[r²SCAN] amorphous 2:3:1 indium-gallium-zinc oxide, Ga atom (with a share of the trapped electrons; neighbours O at 1.96, 1.96 and 1.99 Å; nearest metal Zn at 2.32 Å; 2.84 Å from the defect) at interstitial H (charge -1; as a hydroxyl; nearest metals In at 2.6 Å, Ga at 2.8 Å, In at 2.9 Å, Ga at 3.0 Å and In at 3.1 Å) (remark: a learned potential made the glass; metals trap two of the electrons, and in HSE06 such forms are almost never as stable as charge +1; includes a lasting rearrangement of the glass): gain of s electrons in the atom's sphere (relative to the same atom without the defect) = 0.24